First-principles data

GFN1-xTB (tight binding) gives Ti2Ge5C7 in R3m ((0001) biaxial strain, ε = +1.2%) an energy difference ΔE with respect to the unstrained lattice of 3.645 meV/atom and a mean in-plane stress (negative in compression) of 3.927 GPa.
MACE-MPA-0 (machine-learned potential) gives ordered Cd0.25Zn0.75O in P-4m2 (+1% [001] uniaxial strain, lateral dimensions fixed) an energy difference ΔE with respect to the unstrained lattice of 0.583 meV/atom and a uniaxial stress (tension positive) of 1.388 GPa.
TPSS predicts that ordered In0.5Al0.5MoO4 in P-3m1 ((0001) biaxial strain, ε = +1%) has an energy difference ΔE with respect to the unstrained lattice of 1.404 meV/atom and a mean in-plane stress (negative in compression) of 1.567 GPa.
DFT-r2SCAN gives Al2InNAs2 in P3m1 (ε_biax = +3% in the (0001) plane, all other strains zero) an energy difference ΔE with respect to the unstrained lattice of 21.75 meV/atom and a mean in-plane stress (negative in compression) of 5.466 GPa.
DFT (LDA) gives beta-cristobalite SiO2 in I-42d (ε_biax = +1.6% in the (001) plane, all other strains zero) an energy difference ΔE with respect to the unstrained lattice of 0.875 meV/atom and a mean in-plane stress (negative in compression) of 0.818 GPa.
r²SCAN+rVV10 predicts that ferroelectric NbLiO3 (ε_biax = +1% in the (0001) plane, all other strains zero) has an energy difference ΔE with respect to the unstrained lattice of 1.786 meV/atom and a mean in-plane stress (negative in compression) of 2.666 GPa.
MACE-MPA-0 (machine-learned potential) gives Ti3In in I4/mmm (+1% uniaxial strain along [001]) an energy difference ΔE with respect to the unstrained lattice of 0.525 meV/atom and a uniaxial stress (tension positive) of 0.948 GPa.
DFT-PBEsol gives Cd2ZnC3N6 in C2/m ((010) biaxial strain, ε = +2%) an energy difference ΔE with respect to the unstrained lattice of 6.539 meV/atom and a mean in-plane stress (negative in compression) of 4.272 GPa.
rigid-ion Morse (force field) predicts that Mg2BaO3 in Immm (ε_biax = +1.6% in the (100) plane, all other strains zero) has an energy difference ΔE with respect to the unstrained lattice of 4.817 meV/atom and a mean in-plane stress (negative in compression) of 3.484 GPa.
r²SCAN+SOC gives ZnMgGeS4 in I-4 (ε_[110] = -1.2%, uniaxial) an energy difference ΔE with respect to the unstrained lattice of 0.678 meV/atom and a uniaxial stress (tension positive) of -0.836 GPa.
DFT-r2SCAN gives ordered GaP0.2As0.2Sb0.6 in R3m (ε_[11-20] = +1.5%, uniaxial) an energy difference ΔE with respect to the unstrained lattice of 1.466 meV/atom and a uniaxial stress (tension positive) of 1.274 GPa.
PET-OMat-S (machine-learned potential) predicts that InCoSi in P21/m ((010) biaxial strain, ε = +1%) has an energy difference ΔE with respect to the unstrained lattice of 2.094 meV/atom and a mean in-plane stress (negative in compression) of 2.008 GPa.
SevenNet-l3i5 (machine-learned potential) predicts that TaCo2B2 in I4/mmm (-0.75% biaxial strain in the (110) plane) has an energy difference ΔE with respect to the unstrained lattice of 1.765 meV/atom and a mean in-plane stress (negative in compression) of -3.916 GPa.
SG4 predicts that SnGe2Si5 in P-42m (+2% uniaxial strain along [001]) has an energy difference ΔE with respect to the unstrained lattice of 2.474 meV/atom and a uniaxial stress (tension positive) of 1.911 GPa.
PET-OMat-S (machine-learned potential) predicts that chalcopyrite SnCdAs2 ((100) biaxial strain, ε = -1%) has an energy difference ΔE with respect to the unstrained lattice of 0.973 meV/atom and a mean in-plane stress (negative in compression) of -0.560 GPa.
DFT-PBEsol predicts that ordered AgTe0.25S1.75 in P1 ((001) biaxial strain, ε = +1.2%) has an energy difference ΔE with respect to the unstrained lattice of 1.346 meV/atom and a mean in-plane stress (negative in compression) of 0.850 GPa.